Computed values

MgNi5As2 (P21/m) by r2SCAN meta-GGA -> ΔH_f -0.22 eV per atom
orthorhombic CdIn4As4Se (Pmn2_1, No. 31) by r2SCAN meta-GGA -> mass density 5.53 g/cc, ΔE vs. competing phases 6 meV atom⁻¹, cohesive energy per atom 2.92 eV per atom
tetragonal ordered Mg0.5Cd0.5Te(112) slab (P-4m2, No. 115) by r2SCAN meta-GGA (remark: on (112), C next to Cd, H to Te) -> r²SCAN co-adsorption energy of adjacent CH4 fragments 1.89 eV
tetragonal TmNi2Si2(103) slab (I4/mmm, No. 139) by the study of adsorption in HSE06 (starting from r2SCAN's structures) -> adsorption energy E_ads of H at the HSE06 level -0.492 eV, HSE06 adsorption energy of CO -1.29 eV, HSE06-calculated ΔE_H* − ΔE_CO* 0.80 eV